Simulation summary

bare monoclinic ZrO2(-111), surface Zr atom (bonded to 6 O, and to F of the adsorbate; 1.2 Å below the adsorbate-free surface's top heavy atom) beside intact adsorbed SF6, coverage 0.75 per nm² by r2SCAN ΔSCF on r2SCAN+rVV10 geometries (remark: its lab check passed, but had no case like this; its calibration, in a metal, may not carry over; less sure for a transition metal in a compound) -> Zr 3d5/2 core ionization energy (relative to the vacuum level of the surface with no adsorbate, calibrated using one experimental peak) 186.92 eV